Computed values

A C atom (in C2H5S; bonded to 3 H and C) of reacted EtSH (split into C2H5S (on Al) and H (on N)) on bare AlN(10-10) surface (surface concentration Γ = 1.08 nm⁻²) was studied in r²SCAN ΔSCF on r²SCAN+rVV10 geometries (remark: not checked against measurements; other products may be lower), where its C 1s binding energy shift relative to C bonded to 3 H and C in gas-phase ethanethiol equals -1.29 eV, its initial-state part of the C 1s shift (relative to C bonded to 3 H and C in gaseous EtSH) equals -0.06 eV and its final-state (screening) part of the C 1s shift (relative to C bonded to 3 H and C in gaseous EtSH) equals -1.23 eV.
Within PBEsol ΔSCF on r²SCAN+rVV10 geometries, a C atom (in C2H7OSi; bonded to 3 H and Si; one of 2 alike) of reacted SiMe3(OH) (split into C2H7OSi (on Al and O) and CH3 (on Al)) on clean α-Al2O3(0001) (surface concentration Γ = 0.73 nm⁻²) (remark: not checked against measurements; other products may be lower) is found to have a core-level C 1s binding-energy shift (relative to C bonded to 3 H and Si in gaseous SiMe3(OH)) of -0.34 eV.
A C atom (in C4H12NSi; bonded to 3 H and C; one of 2 alike) of the adsorbed product of the step Si-H* + SiH2(NEt2)2 → Si-SiH2(NEt2)* + HNEt2 on Si(100)-(2×1):H with H–Si–Si–H dimers (surface concentration Γ = 0.85 nm⁻²) was studied in r²SCAN ΔSCF on r²SCAN+rVV10 geometries (remark: not checked against measurements; the product may have lower forms), where its core-level C 1s binding-energy shift (relative to C bonded to 3 H and C in gaseous SiH2(NEt2)2) equals -0.76 eV, its initial-state part of the C 1s shift (relative to C bonded to 3 H and C in gaseous SiH2(NEt2)2) equals 0.37 eV and its final-state (screening) part of the C 1s shift (relative to C bonded to 3 H and C in gaseous SiH2(NEt2)2) equals -1.13 eV.
Within r²SCAN ΔSCF on r²SCAN+rVV10 geometries, a C atom (bonded to 3 H and Al; one of 2 alike) of intact adsorbed AlMe2Cl on pristine Al(111) (surface concentration Γ = 0.91 nm⁻²) (remark: not checked against measurements) is found to have a ΔBE(C 1s) vs. C bonded to 3 H and Al in AlMe2Cl(g) (adsorbate-free surface work function added) of -2.52 eV, an initial-state part of the C 1s shift (relative to C bonded to 3 H and Al in gaseous AlMe2Cl, after adding the adsorbate-free surface's work function) of -0.33 eV and a final-state (screening) part of the C 1s shift (relative to C bonded to 3 H and Al in gaseous AlMe2Cl, after adding the adsorbate-free surface's work function) of -2.19 eV.
A C atom (in C2H4O; bonded to 3 H and C) of reacted MeCHO (turned into C3H7O (with CH3 from the slab, on Si)) on amorphous SiO2 with 4.1 Si-CH3 per nm² (coverage 0.69 per nm²) was studied in r²SCAN ΔSCF on r²SCAN+rVV10 geometries (remark: not checked against measurements; one small patch, and a learned potential made the glass; other products may be lower), where its core-level C 1s binding-energy shift (relative to C bonded to 3 H and C in gaseous MeCHO) equals -1.87 eV, its initial-state part of the C 1s shift (relative to C bonded to 3 H and C in gaseous MeCHO) equals -0.93 eV and its final-state (screening) part of the C 1s shift (relative to C bonded to 3 H and C in gaseous MeCHO) equals -0.94 eV.
Within RPBE ΔSCF on r²SCAN+rVV10 geometries, a C atom (in CH3Ga; bonded to 3 H and Ga) of reacted GaMe3 (split into CH3Ga (on Ni and Si) and 2 × CH3 (on Si)) on bare NiSi(010), in the setting Pnma, whose b is the shortest axis (coverage 0.89 per nm²) (remark: not checked against measurements; the thin slab distorts; the surface is metastable, as it has a lower form; other products may be lower) is found to have a C 1s core-level shift (CLS) referenced to C with 3 H and one Ga as bonded neighbors in the free TMGa molecule, corrected by adding the work function of the adsorbate-free surface of -1.42 eV.
Within PBEsol ΔSCF on r²SCAN+rVV10 geometries, a C atom (bonded to 3 H and Al; one of 2 alike) of intact adsorbed AlMe3 on half-monolayer (2×1) phase of O in triply coordinated sites on Mo(110) (surface concentration Γ = 0.89 nm⁻²) (remark: not checked against measurements; at best metastable, as a reacted form is lower) is found to have a C 1s binding energy plus the adsorbate-free surface's work function, minus the 1s binding energy of C bonded to 3 H and Al in gaseous AlMe3 of -1.28 eV.
Within PBEsol ΔSCF on r²SCAN+rVV10 geometries, a C atom (in C14H17Ru; bonded to H, 2 C and Ru; one of 5 alike) of the adsorbed product of the step Ru(EtCp)2 → C14H17Ru* + H* (Ru(EtCp)2 dissociates at a C-H bond of an ethyl's CH3) on pristine Ru(0001) (surface concentration Γ = 0.99 nm⁻²) (remark: not checked against measurements; the product may have lower forms; the hole is probably overscreened in this small cell; a charge-transfer final state, so the main line may lie higher) is found to have a shift in carbon 1s binding energy from that of carbon bonded to H, 2 C and Ru in gaseous bis(ethylcyclopentadienyl)ruthenium, 1.43, 1.43 and 2.18 Å from its non-hydrogen neighbors, once the adsorbate-free surface's work function is added of 0.63 eV.